{"compound": "Ca3SnO", "space_group": "P63/mmc", "system": "point defect H(i)", "method": "r2SCAN, against HSE06's band edges", "H⁺ interstitial formation energy at the valence band edge [eV]": 1.12}
{"compound": "orthorhombic BaSi2", "system": "point defect H(i)", "method": "r2SCAN, against HSE06's band edges", "H⁺ interstitial formation energy at the valence band edge [eV]": 0.42}
{"compound": "KLa5C2Cl10", "space_group": "P21/c", "system": "point defect H(i)", "method": "the study of a defect (r2SCAN+rVV10, against HSE06's band edges)", "H⁺ interstitial formation energy at the valence band edge [eV]": -0.09, "formation energy of the defect with the Fermi level at mid-gap, under growth conditions that favour it [eV]": 1.07}
{"compound": "Sc2O2Te", "space_group": "P21/m", "system": "interstitial H", "method": "r2SCAN+rVV10, against HSE06's band edges", "H⁺ interstitial formation energy at the valence band edge [eV]": 1.41}
{"compound": "IrBiSb", "space_group": "P21/c", "system": "point defect H(i)", "method": "r2SCAN, against HSE06's band edges", "H⁺ interstitial formation energy at the valence band edge [eV]": 1.19}
{"compound": "DyZnAsO", "space_group": "P63mc", "system": "point defect H(i)", "method": "r2SCAN, against HSE06's band edges", "H⁺ interstitial formation energy at the valence band edge [eV]": 1.50}
{"compound": "MgHgSn2As4", "space_group": "I-4", "system": "point defect H(i)", "method": "r2SCAN+rVV10, against HSE06's band edges", "H⁺ interstitial formation energy at the valence band edge [eV]": 0.80}
{"compound": "chalcopyrite CuBTe2", "system": "point defect H(i)", "method": "r2SCAN+rVV10, against HSE06's band edges", "H⁺ interstitial formation energy at the valence band edge [eV]": 1.82}
{"compound": "Ag2HgSnSeS3", "space_group": "Cm", "system": "point defect H(i)", "method": "r2SCAN+rVV10, against HSE06's band edges", "H⁺ interstitial formation energy at the valence band edge [eV]": 0.38}
{"compound": "Be4TeSe3", "space_group": "P3m1", "system": "point defect H(i)", "method": "r2SCAN+rVV10, against HSE06's band edges", "H⁺ interstitial formation energy at the valence band edge [eV]": 2.41}
{"compound": "Be5Sb2Te4", "space_group": "I-4m2", "system": "point defect H(i)", "method": "r2SCAN+rVV10, against HSE06's band edges", "H⁺ interstitial formation energy at the valence band edge [eV]": 1.42}
{"compound": "Au3VTe4", "space_group": "P-43m", "system": "interstitial H", "method": "r2SCAN+rVV10, against HSE06's band edges", "H⁺ interstitial formation energy at the valence band edge [eV]": 1.51}
{"compound": "monoclinic BaBiO3", "space_group": "C2/m", "system": "point defect H(i)", "method": "r2SCAN, against HSE06's band edges", "H⁺ interstitial formation energy at the valence band edge [eV]": -0.14}
{"compound": "Li13InNb14O28", "space_group": "P-3", "system": "point defect H(i)", "method": "r2SCAN, against HSE06's band edges", "H⁺ interstitial formation energy at the valence band edge [eV]": 2.02}
{"compound": "CuGeAsS", "space_group": "R3m", "system": "point defect H(i)", "method": "r2SCAN, against HSE06's band edges", "H⁺ interstitial formation energy at the valence band edge [eV]": 1.34}
{"compound": "BaNb2O4", "space_group": "Cmm2", "system": "point defect H(i)", "method": "r2SCAN, against HSE06's band edges", "H⁺ interstitial formation energy at the valence band edge [eV]": 1.65}
{"compound": "HgCdTeSe", "space_group": "R3m", "system": "interstitial H", "method": "r2SCAN, against HSE06's band edges", "H⁺ interstitial formation energy at the valence band edge [eV]": 0.92}
{"compound": "BiCuOTe", "space_group": "P4/nmm", "system": "interstitial H", "method": "r2SCAN, against HSE06's band edges", "H⁺ interstitial formation energy at the valence band edge [eV]": 1.39}
{"compound": "CdInSbTe", "space_group": "R3m", "system": "point defect H(i)", "method": "r2SCAN, against HSE06's band edges", "H⁺ interstitial formation energy at the valence band edge [eV]": 0.97}
{"compound": "Be2Si2SbAs3", "space_group": "Pmma", "system": "point defect H(i)", "method": "r2SCAN, against HSE06's band edges", "H⁺ interstitial formation energy at the valence band edge [eV]": 1.74}
{"compound": "MgHfN2", "space_group": "I41/amd", "system": "interstitial H", "method": "r2SCAN, against HSE06's band edges", "H⁺ interstitial formation energy at the valence band edge [eV]": 0.04}
{"compound": "Ag2HgGeSe2S2", "space_group": "C2", "system": "point defect H(i)", "method": "r2SCAN+rVV10, against HSE06's band edges", "H⁺ interstitial formation energy at the valence band edge [eV]": 0.34}
{"compound": "LaB3C3 clathrate", "system": "point defect H(i)", "method": "r2SCAN, against HSE06's band edges", "H⁺ interstitial formation energy at the valence band edge [eV]": 2.38}
{"compound": "HgCd2SeS2", "space_group": "Cmc21", "system": "interstitial H", "method": "r2SCAN, against HSE06's band edges", "H⁺ interstitial formation energy at the valence band edge [eV]": 0.10}